A sheet of AgP2SbSe6 (C2) (1 layer) was studied in LDA, where its electron affinity χ equals 4.37 eV. The (11-20) face of rhombohedral Ga2Al3P4As (R3m) (slab thickness = 3.9 Å) was studied in r²SCAN+rVV10, where its electron affinity χ equals 3.72 eV. Within HSE06@PBE, the (101) face of rutile MgF2 (slab thickness = 7.7 Å) is found to have an electron affinity χ of 1.87 eV. Within PBEsol, the (11-20) face of trigonal GePb3C3Sn (P3m1) (slab thickness = 3.9 Å) is found to have an electron affinity χ of 4.07 eV. A 2D sheet of Ga4TeSeS2 was studied in PBE (remark: doubtful), where its electron affinity χ equals 3.94 eV. Measurements on MgO (rocksalt, Fm-3m) find an electron affinity of 0.85 eV (300 K). The (001) face of MgO (slab thickness = 8.4 Å) was studied in vdW-DF-cx, where its electron affinity χ equals 1.27 eV. The (100) face of orthorhombic Sc2AlN3 (Cmc21) (slab thickness = 16.0 Å) was studied in PBEsol, where its electron affinity χ equals 1.84 eV. The (100) surface of Ga4AlAs5 (Imm2) (8.1 Å film) was studied in PBE+D3(BJ), where its electron affinity χ equals 3.78 eV. Within PBEsol, the (010) face of monoclinic MgCdZn2Te4 (Cm) (slab thickness = 6.6 Å) is found to have an electron affinity χ of 3.66 eV. A 2D sheet of ZnTiO2Cl2 was studied in SCAN (remark: doubtful), where its electron affinity χ equals 5.33 eV. Measurements on In2O3 (Ia-3) find an electron affinity of 4.5 eV. Within vdW-DF-C09, the (100) surface of In2O3 (Pbcn) (4.0 Å film) is found to have an electron affinity χ of 5.19 eV. The (110) surface of diamond cubic Si (Fd-3m) (5.8 Å film, hydrogen-capped) was studied in HSE06, where its electron affinity χ equals 3.10 eV. The (10-10) face of 4H-SiC (P63mc) (H-terminated 5.3 Å slab) was studied in HSE06, where its electron affinity χ equals 1.54 eV. The (010) surface of Al2PAs (Cm) (9.9 Å film) was studied in HSE06+D4, where its electron affinity χ equals 4.43 eV. Within PBE0@PBE, the (11-20) surface of Li4PCl (R-3m) (8.4 Å film) is found to have an electron affinity χ of 2.01 eV. Within HSE06@PBE, the (100) surface of Ga2AlAs3 (Imm2) (6.0 Å film) is found to have an electron affinity χ of 4.61 eV. Experimentally, HfO2 (phase not stated) has an electron affinity of 2.7 eV. The (100) face of tetragonal HfO2 (P42/nmc) (slab thickness = 3.6 Å) was studied in HSE06@PBE, where its electron affinity χ equals 1.60 eV. The (110) face of antifluorite Mg2Sn (Fm-3m) (slab thickness = 14.3 Å) was studied in PBEsol, where its electron affinity χ equals 3.65 eV. A 2D sheet of monoclinic Mo2S3Se (C2/m) (2-layer stack) was studied in HSE06@PBE, where its electron affinity χ equals 3.55 eV. A (001) film of CsI (about 12 Å thick, with K for the outermost Cs) was studied in HSE06@PBE, where its electron affinity χ equals 1.92 eV. As measured, La2O3 (P-3m1) has an electron affinity of 1.9 eV. Within PBE, the (0001) face of trigonal La2O3 (P-3m1) (slab thickness = 5.9 Å) is found to have an electron affinity χ of 1.76 eV. The (11-20) surface of MgSiN2 (P3m1) (7.8 Å film) was studied in HSE06@PBE, where its electron affinity χ equals 2.77 eV. When Cu2O (cuprite, Pn-3m) is measured, the electron affinity is 3.1 eV (300 K, approximate). Within PBEsol+D3(BJ), the (111) face of cubic Cu2O (Pn-3m) (slab thickness = 9.8 Å) is found to have an electron affinity χ of 4.31 eV. The (010) face of α-PbO2-type GeO2 (slab thickness = 10.8 Å) was studied in PBEsol, where its electron affinity χ equals 6.51 eV.